Computed values

polar orthorhombic hafnia [Pca21], Ti_{Hf}–Zr_{Hf} pair, charge +1, spin 1/2, about C1 symmetry, nucleus: Hf with 7 O at 2.03 to 2.26 Å, 2.26 Å from the atom with the most spin by r2SCAN on HSE06 geometries (remark: a lower, rearranged state exists; the electron may be partly the host's own) => atomic spin population (Voronoi partitioning) -0.005 electrons
3C-SiC [F-43m], Zn on Si's site, 3C polytype, charge -1, spin 1/2, about C3v symmetry, nucleus: C with 4 Si at 1.88 to 1.90 Å, 2.93 Å from the atom with the most spin, mean of 3 alike by r2SCAN on HSE06 geometries => atomic spin population (Voronoi partitioning) 0.046 electrons